Computed values

[DFT (LDA)] CdMg2O3 in C2/m, no. 12, -1.5% biaxial strain in the (100) plane: calculated direct gap Eg,dir = 2.534 eV
[HSE06@PBE] SiGe in Cm (remark: doubtful: the step to a band edge, which was taken from another method's bands, may not hold here): calculated direct gap Eg,dir = 0.938 eV
[DFT-PBE] ScLiF4 in R-3m, no. 166, at 7.5 GPa: calculated direct gap Eg,dir = 5.955 eV
[HSE06@PBE] SnSiO4 in R-3m, no. 166, at 8 GPa: calculated direct gap Eg,dir = 5.317 eV
[hybrid DFT (HSE06)] Sn4PbSe5 in I4/mmm, no. 139: calculated direct gap Eg,dir = 0.171 eV
[DFT-PBEsol] TiZr2HfO8 in P-42m, no. 111, +1.5% uniaxial strain along [001]: calculated direct gap Eg,dir = 3.402 eV
[DFT (r2SCAN)] AlSc3N4 in C2/m, no. 12, -0.8% biaxial strain in the (001) plane: calculated direct gap Eg,dir = 1.788 eV
[HSE06@PBE] SnO2 in I4/m, no. 87, +1.6% uniaxial strain along [001]: calculated direct gap Eg,dir = 3.261 eV [measured: SnO2 (P42/mnm): band gap = 3.6 eV (n-type)]
[hybrid DFT (HSE06)] CrWS2Se2 in P3m1, no. 156, -3% biaxial strain in the (0001) plane: calculated direct gap Eg,dir = 1.267 eV
[HSE06@PBE] B3NP2 in P3m1, no. 156, -0.75% uniaxial strain along [11-20]: calculated direct gap Eg,dir = 1.391 eV
[HSEsol] TiHfMgSrO6 in F-43m, no. 216, at 2 GPa: calculated direct gap Eg,dir = 3.037 eV
[HSE06@PBE] AlGaSb2 in R3m, no. 160, -1.5% uniaxial strain along [0001]: calculated direct gap Eg,dir = 0.718 eV
[GW (G0W0 from PBE)] HfZrO4 in I-4m2, no. 119, -1.5% biaxial strain in the (001) plane: calculated direct gap Eg,dir = 6.324 eV
[rev-vdW-DF2] MnPS3 in C2/m, no. 12, +0.8% biaxial strain in the (001) plane: calculated direct gap Eg,dir = 1.088 eV [measured: unstrained MnPS3 (monoclinic, C2/m): optical gap = 3.0 eV]
[r²SCAN+D3(BJ)] AlBiSe3 in R3c, no. 161: calculated direct gap Eg,dir = 1.390 eV
[DFT-PBE] Hf5SnN8 in R-3m, no. 166, -1% biaxial strain in the (0001) plane: calculated direct gap Eg,dir = 1.567 eV
[HSE03] Sn2SSe, 2D slab: calculated direct gap Eg,dir = 1.595 eV
[DFT-PBE] SbInNi2O6 in R3, +2% biaxial strain in the (0001) plane: calculated direct gap Eg,dir = 0.244 eV
[HSE06@PBE] SnSSe in C2/m, no. 12, -0.75% uniaxial strain along [010]: calculated direct gap Eg,dir = 1.712 eV
[r²SCAN+rVV10] YSeH in P-6m2, no. 187, +1.2% uniaxial strain along [11-20]: calculated direct gap Eg,dir = 2.247 eV
[B3LYP] Ti3PbBa2O9 in P4/mmm, no. 123: calculated direct gap Eg,dir = 3.630 eV
[DFT (LDA)] wurtzite H4NF, +1% biaxial strain in the (0001) plane, other dimensions held: calculated direct gap Eg,dir = 6.310 eV
[GFN1-xTB (tight binding)] GeSi4C7 in P-6, no. 174, +1.5% shear strain between [11-20] and [1-100]: calculated direct gap Eg,dir = 0.680 eV
[GW (G0W0 from PBE)] 3C-SiC in F-43m, -3% uniaxial strain along [110]: calculated direct gap Eg,dir = 5.276 eV [measured: unstrained SiC (cubic, F-43m): smallest direct gap = 6.0 eV (300 K)]